{"compound": "clean Ge(100)-p(2×2) surface with asymmetric dimers", "system": "C atom (bonded to 3 H and S) of intact adsorbed MeSH, coverage 0.78 per nm²", "method": "r²SCAN on r²SCAN+rVV10 geometries", "remark": "less sure, as electrons probably drifted into a level that the hole pulls down", "net Bader charge of the core-ionized carbon atom, core-hole charge included [e]": -1.10, "number of electrons gained by the adsorbate on core-hole formation from Bader analysis, which overestimates the charge transfer": 0.34}
{"compound": "Si(100)-(2×1) with every dimer capped by one OH and one H, the OH groups aligned on one side of the row", "system": "C atom (in C6H18N3Sn; bonded to 3 H and N; one of 6 alike) of the adsorbed product of the step O-H* + Sn(NMe2)4 → O-Sn(NMe2)3* + HNMe2, coverage 0.85 per nm²", "method": "r²SCAN on r²SCAN+rVV10 geometries", "remark": "the surface is metastable, as it has a lower form; the product may have lower forms", "atoms-in-molecules (AIM) charge on C in the ground state [e]": 0.37, "net Bader charge of the core-ionized carbon atom, core-hole charge included [e]": -0.75, "number of electrons gained by the adsorbate on core-hole formation from Bader analysis, which overestimates the charge transfer": 0.11, "range of initial-state C 1s core-level shifts among like atoms (max − min) [eV]": 0.54}
{"compound": "hydroxylated monoclinic ZrO2(-111), with 4.5 bridging OH per nm²", "system": "C atom (bonded to H, 2 C and Hf; C-C 1.41 to 1.42 Å, C-Hf 2.53 Å; one of 5 alike) of intact adsorbed HfCp2Cl2, coverage 0.75 per nm²", "method": "r²SCAN on r²SCAN+rVV10 geometries", "remark": "partly dissociated, with a bond stretched by over 18%; at best metastable, as a reacted form is lower; a bond of the surface opens", "atoms-in-molecules (AIM) charge on C in the ground state [e]": -0.17, "net Bader charge of the core-ionized carbon atom, core-hole charge included [e]": -1.28, "number of electrons gained by the adsorbate on core-hole formation from Bader analysis, which overestimates the charge transfer": 0.17, "range of initial-state C 1s core-level shifts among like atoms (max − min) [eV]": 0.30}
{"compound": "pristine β-Si3N4(0001)", "system": "C atom (bonded to 3 H and N; one of 6 alike) of intact adsorbed SiH(NMe2)3, coverage 0.67 per nm²", "method": "r²SCAN on r²SCAN+rVV10 geometries", "remark": "the surface is metastable, as it has a lower form; at best metastable, as a reacted form is lower", "atoms-in-molecules (AIM) charge on C in the ground state [e]": 0.25, "net Bader charge of the core-ionized carbon atom, core-hole charge included [e]": -0.80, "number of electrons gained by the adsorbate on core-hole formation from Bader analysis, which overestimates the charge transfer": 0.16, "range of initial-state C 1s core-level shifts among like atoms (max − min) [eV]": 0.65}
{"compound": "hydroxylated monoclinic HfO2(-111), with 2.3 terminal OH and 2.3 bridging OH per nm²", "system": "C atom (in C9H16HfN2; bonded to 2 H, N and Hf) of the adsorbed product of the step O-Hf(C5H5)(NMe2)2* + O → O-Hf(C5H5)(NMe2)(NMeCH2)* + OH (earlier: HfCp(NMe2)3 binds at O-H and loses NMe2 as HNMe2), coverage 0.76 per nm²", "method": "r²SCAN on r²SCAN+rVV10 geometries", "remark": "the product may have lower forms", "atoms-in-molecules (AIM) charge on C in the ground state [e]": 0.20, "net Bader charge of the core-ionized carbon atom, core-hole charge included [e]": -0.75, "on-site spin magnetic moment μs of C (ground state, no core hole) [μB]": 0.30, "on-site spin magnetic moment μs of C (XPS final state, with core hole) [μB]": 0.20, "number of electrons gained by the adsorbate on core-hole formation from Bader analysis, which overestimates the charge transfer": 0.22}
{"compound": "4H-silicon carbide", "system": "interstitial iridium, 4H polytype, charge -1, atom: C with 3 Si at 1.76 to 1.88 Å and 1 Ir at 2.08 Å, 2.1 Å from the defect", "method": "r2SCAN", "QTAIM atomic charge of C in the ground state [e]": -2.35, "C Bader charge variation ΔQ with respect to the perfect lattice [e]": 0.38}
{"compound": "clean (10-10)-oriented AlN surface", "system": "C atom (bonded to O and 2 C) of intact adsorbed hexafluoroacetylacetone (enol), coverage 1.08 per nm²", "method": "r²SCAN on r²SCAN+rVV10 geometries", "remark": "at best metastable, as a reacted form is lower", "atoms-in-molecules (AIM) charge on C in the ground state [e]": 0.59}
{"compound": "bare Al(111)", "system": "C atom (in CO; bonded to O, and to Al of the surface) of the adsorbed product of the step Co(C5H5)(CO)* → Co(C5H5)* + CO* (earlier: CoCp(CO)2 dissociates at its bond to CO), coverage 0.91 per nm²", "method": "r²SCAN on r²SCAN+rVV10 geometries", "remark": "the product may have lower forms", "atoms-in-molecules (AIM) charge on C in the ground state [e]": 0.63, "net Bader charge of the core-ionized carbon atom, core-hole charge included [e]": -0.04, "number of electrons gained by the adsorbate on core-hole formation from Bader analysis, which overestimates the charge transfer": 1.10}
{"compound": "OH-terminated α-Al2O3(1-102) with terminal and bridging OH densities of 4.1 and 4.1 nm⁻², respectively", "system": "C atom (bonded to 2 C and N) of intact adsorbed aniline, coverage 0.82 per nm²", "method": "r²SCAN on r²SCAN+rVV10 geometries", "atoms-in-molecules (AIM) charge on C in the ground state [e]": 0.32, "net Bader charge of the core-ionized carbon atom, core-hole charge included [e]": -0.87, "number of electrons gained by the adsorbate on core-hole formation from Bader analysis, which overestimates the charge transfer": 0.11}
{"compound": "α-cristobalite SiO2(101) with 4.9 single silanols per nm²", "system": "C atom (in a molecule with no bond to the surface; bonded to 3 H and N; one of 4 alike) of intact adsorbed W(NtBu)2(NMe2)2, coverage 0.61 per nm²", "method": "r²SCAN on r²SCAN+rVV10 geometries", "atoms-in-molecules (AIM) charge on C in the ground state [e]": 0.38, "net Bader charge of the core-ionized carbon atom, core-hole charge included [e]": -0.75, "number of electrons gained by the adsorbate on core-hole formation from Bader analysis, which overestimates the charge transfer": 0.05, "range of initial-state C 1s core-level shifts among like atoms (max − min) [eV]": 0.39}
{"compound": "Mo(110)-(2×1) with 0.5 ML of O in threefold hollow sites", "system": "C atom (in C3H8N; bonded to 2 H, N and C) of reacted Zr(NEtMe)4 (split into C9H24N3Zr (on Mo and O) and C3H8N (on Mo)), coverage 0.55 per nm²", "method": "r²SCAN on r²SCAN+rVV10 geometries", "remark": "other products may be lower", "atoms-in-molecules (AIM) charge on C in the ground state [e]": 0.35, "net Bader charge of the core-ionized carbon atom, core-hole charge included [e]": -0.76, "number of electrons gained by the adsorbate on core-hole formation from Bader analysis, which overestimates the charge transfer": 0.50}
{"compound": "bare W(110)", "system": "C atom (in C6H14N; bonded to 3 H and C; one of 4 alike) of the adsorbed product of the step SiH3(NiPr2) → SiH3* + NiPr2*, coverage 0.88 per nm²", "method": "r²SCAN on r²SCAN+rVV10 geometries", "remark": "the product may have lower forms", "atoms-in-molecules (AIM) charge on C in the ground state [e]": -0.05, "net Bader charge of the core-ionized carbon atom, core-hole charge included [e]": -1.13, "number of electrons gained by the adsorbate on core-hole formation from Bader analysis, which overestimates the charge transfer": 0.46, "range of initial-state C 1s core-level shifts among like atoms (max − min) [eV]": 0.07}
{"compound": "clean (100)-oriented MgO surface", "system": "C atom (in a molecule with no bond to the surface; bonded to 3 H and Si; one of 6 alike) of intact adsorbed SiMe3(NHSiMe3), coverage 0.71 per nm²", "method": "r²SCAN on r²SCAN+rVV10 geometries", "atoms-in-molecules (AIM) charge on C in the ground state [e]": -0.68, "net Bader charge of the core-ionized carbon atom, core-hole charge included [e]": -1.40, "number of electrons gained by the adsorbate on core-hole formation from Bader analysis, which overestimates the charge transfer": 0.09, "range of initial-state C 1s core-level shifts among like atoms (max − min) [eV]": 0.08}
{"compound": "bare w-ZnO(10-10)", "system": "C atom (in C6H18N3Sn; bonded to 3 H and N; one of 6 alike) of the adsorbed product of the step Sn(NMe2)4 → Sn(NMe2)3* + NMe2*, coverage 0.75 per nm²", "method": "r²SCAN on r²SCAN+rVV10 geometries", "remark": "the product may have lower forms", "atoms-in-molecules (AIM) charge on C in the ground state [e]": 0.42, "net Bader charge of the core-ionized carbon atom, core-hole charge included [e]": -0.74, "number of electrons gained by the adsorbate on core-hole formation from Bader analysis, which overestimates the charge transfer": 0.21, "range of initial-state C 1s core-level shifts among like atoms (max − min) [eV]": 0.48}
{"compound": "O-covered Ir(111) (0.25 ML, fcc sites, 2×2)", "system": "C atom (in C4CrO4; bonded to O and Cr; one of 3 alike) of reacted Cr(CO)6 (split into C4CrO4 (on Ir), CO2 (with O from the slab, with no bond to the surface) and CO (on Ir)), coverage 0.98 per nm²", "method": "r²SCAN on r²SCAN+rVV10 geometries", "remark": "other products may be lower", "atoms-in-molecules (AIM) charge on C in the ground state [e]": 0.93, "net Bader charge of the core-ionized carbon atom, core-hole charge included [e]": 0.30, "number of electrons gained by the adsorbate on core-hole formation from Bader analysis, which overestimates the charge transfer": 0.86, "range of initial-state C 1s core-level shifts among like atoms (max − min) [eV]": 0.27}
{"compound": "Ru(0001), with a full layer of H in fcc hollows", "system": "C atom (in C8H21HfO4; bonded to 2 H, O and C; C-O 1.41 Å, C-C 1.52 Å; one of 3 alike) of reacted Hf(OEt)4 (turned into C8H21HfO4 (with H from the slab, on Ru)), coverage 0.63 per nm²", "method": "r²SCAN on r²SCAN+rVV10 geometries", "remark": "other products may be lower", "atoms-in-molecules (AIM) charge on C in the ground state [e]": 0.57, "net Bader charge of the core-ionized carbon atom, core-hole charge included [e]": -0.52, "number of electrons gained by the adsorbate on core-hole formation from Bader analysis, which overestimates the charge transfer": 0.31, "range of initial-state C 1s core-level shifts among like atoms (max − min) [eV]": 0.24}